{"compound": "Nb₃Ta₂HfN₆", "space_group": "No. 187", "system": "point defect Nᵢ[0], 48-atom cell, from the pure elements", "method": "GAM", "remark": "doubtful: it includes the strain energy of another functional's geometry", "ΔE_f [eV]": 4.66}
{"compound": "D022 vanadium trialuminide", "space_group": "No. 139", "system": "point defect As_V, 1 in 9", "method": "DFT (r2SCAN)", "substitution energy [eV]": 3.41}
{"compound": "ZrNi4Ga", "space_group": "F-43m", "system": "neutral Zr-on-Ni antisite, 24-atom cell, from the pure elements", "method": "DFT (PBEsol)", "ΔE_f [eV]": 1.30}
{"compound": "Hg₆CdSeS₆", "space_group": "No. 44", "method": "DFT (r2SCAN)", "volume per atom [Å³ per atom]": 26.4}